Formula; Symmetry; Case; Functional; Result
Cu2Se3TeZnZr; Cm; -; SevenNet-l3i5 (machine-learned potential); compression modulus 44 GPa
LuRhH6; R-3m; -; PET-OMat-S (machine-learned potential); "polycrystalline shear modulus in the Voigt-Reuss-Hill approximation 43.58 GPa; E_Hill 109.6 GPa; C11 186.0 GPa; C12 44.74 GPa; C13 24.42 GPa; C33 132.4 GPa"
VMoN2; Pmm2; -; DFT (r2SCAN); average volume per atom 9 Å3/atom
Mo5Ru2; C2/m; -; DFT-PBEsol; average volume per atom 15 Å3/atom
Zr2O; P42/mnm; -; DFT (LDA); calculated band gap Eg 0.0 eV
ζ′-Au5Sn; -; (11-20) in-plane biaxial strain of -1.5%; OFR2; density of states N(E) averaged over approximately EF ± 0.2 eV 0.289 states/eV per atom
CuHfRu2; P4/mmm; under 8 GPa; AM05; "density of states N(E) averaged over approximately EF ± 0.2 eV 1.120 states/eV per atom; mean Fermi speed 3.365 10⁵ m/s"
I3Ni3Sb; Pm; -; DFT-PBEsol; calculated band gap Eg 0.0 eV